{"compound": "Rh7Co2", "space_group": "P-31m", "system": "(0001) surface, 12.8 Å film", "method": "DFT (r2SCAN)", "remark": "not the ground state", "magnetization M [μB per atom]": 0.92}
{"compound": "Zn2CuP2O8", "space_group": "P-1, No. 2", "system": "(001) face, t_film = 12.3 Å", "method": "BEEF-vdW", "magnetization M [μB per atom]": 0.08}
{"compound": "Al6OsReU4", "space_group": "P-3m1, No. 164", "system": "(10-10) face, t_film = 4.5 Å", "method": "rVV10", "remark": "doubtful: the cells may differ in a second way, such as a distortion that only some of them made, so their differences needn't come from the stated change", "magnetization M [μB per atom]": 0.45}
{"compound": "LaCoNiP2", "space_group": "I-4m2", "system": "(100) surface, 3.8 Å film", "method": "DFT (PBEsol)", "magnetization M [μB per atom]": 0.00}
{"compound": "IrYLa2O7", "space_group": "Ama2, No. 40", "method": "DFT (r2SCAN)", "magnetization M [μB per atom]": 0.18}
{"compound": "SrBa", "system": "(001) thin film, approx. thickness 10 Å, Eu instead of the outermost Sr", "method": "hybrid DFT (HSE06)", "magnetization M [μB per atom]": 1.89}
{"compound": "CrNi5Zn4", "space_group": "P4/mmm", "system": "(110) surface, 5.5 Å film", "method": "r²SCAN+rVV10", "magnetization M [μB per atom]": 0.38}
{"compound": "SnMnSe4", "space_group": "P2/m, No. 10", "system": "2D form, 1L", "method": "hybrid DFT (HSE06)", "magnetization M [μB per atom]": 0.50}
{"compound": "MnK2GeF6", "space_group": "R-3, No. 148", "system": "(10-10) face, t_film = 5.2 Å", "method": "DFT (PBEsol)", "magnetization M [μB per atom]": 0.50}
{"compound": "Mn6FeCo5", "space_group": "Immm", "system": "(001) surface, 5.9 Å film", "method": "HISS", "magnetization M [μB per atom]": 2.94}
{"compound": "FeCo5", "space_group": "P-3m1", "system": "(10-10) surface, 10.2 Å film", "method": "DFT (r2SCAN)", "remark": "doubtful: the cells may differ in a second way, such as a distortion that only some of them made, so their differences needn't come from the stated change", "magnetization M [μB per atom]": 1.99}
{"compound": "MnGeS4", "space_group": "C2/m", "method": "r²SCAN+rVV10", "magnetization M [μB per atom]": 0.49}